Formula  Method  Electron effective mass [electron masses]
pyrochlore Sn2Ta2O7  r²SCAN  1.40